DFT results

- PbGeSi4 [P3m1]: GGA-PBE N(E) within ~0.4 eV of EF 0.137 states/eV per atom
- HfNbS4 [P-3m1], Ta substitutional on Nb (Ta_Nb), substituted fraction x = 1/4: GGA-PBE N(E) within ~0.4 eV of EF 0.334 states/eV per atom
- Mo2PAs3 [Cm], Si substitutional on P (Si_P), substituted fraction x = 1/6: r²SCAN N(E) within ~0.4 eV of EF 0.304 states/eV per atom
- HfTi3N4 [P4/mmm], neutral Hf vacancy (V_Hf), simulation box of 32 atoms: GGA-PBEsol N(E) within ~0.4 eV of EF 0.363 states/eV per atom
- TaWMoN3 [R3]: LDA N(E) within ~0.4 eV of EF 0.481 states/eV per atom
- tripotassium hexafluorocobaltate [Fm-3m]: PBE+U (remark: doubtful) N(E) within ~0.4 eV of EF 0.384 states/eV per atom, spin polarization around the Fermi energy -100 %
- NbW2MoSe8 [P-6m2]: GFN1-xTB (tight binding) N(E) within ~0.4 eV of EF 0.297 states/eV per atom, Hill shear modulus 26.28 GPa, E_Hill 67.42 GPa, C11 143.8 GPa, C12 28.01 GPa, C13 13.04 GPa
- RuCu3Al8 [C222], Li substitutional on Cu (Li_Cu) (site 2 of 3), substituted fraction x = 1/9: GGA-PBEsol N(E) within ~0.4 eV of EF 0.391 states/eV per atom
- NiRuSi4 [P4/mmm]: GGA-PBEsol N(E) within ~0.4 eV of EF 0.336 states/eV per atom
- AlNbCo6 [P4/mmm], neutral antisite Al on the Nb sublattice (Al_Nb), simulation box of 32 atoms: r²SCAN N(E) within ~0.4 eV of EF 0.845 states/eV per atom, spin polarization around the Fermi energy -73.25 %, net spin magnetisation per cell 25.47 μ_B, largest atomic spin magnetic moment 1.546 μ_B
- NbWS2Se2 [Cm], P substitutional on S (P_S) (next to 2 Nb and 1 W), substituted fraction x = 1/12: optB88-vdW N(E) within ~0.4 eV of EF 0.457 states/eV per atom
- Co2NiSi6 [P-3m1], Ge substitutional on Si (Ge_Si) (next to 3 Co, 1 Ni and 6 Si), 16.7% Ge substitution: LDA N(E) within ~0.4 eV of EF 0.241 states/eV per atom
- V2CoNiGe2 [P-4m2]: BLYP (remark: doubtful) N(E) within ~0.4 eV of EF 0.700 states/eV per atom, spin polarization around the Fermi energy 67.61 %
- Zr3NbN4 [I4/mmm], O substituting for N (site 3 of 4), 12.5% O: SCAN N(E) within ~0.4 eV of EF 0.388 states/eV per atom
- Ta2AsP [P-6m2], neutral Ta vacancy (V_Ta), simulation box of 36 atoms: GGA-PBE N(E) within ~0.4 eV of EF 0.371 states/eV per atom
- fluorite-type lutetium dihydride: vdW-DF-C09 N(E) within ~0.4 eV of EF 0.194 states/eV per atom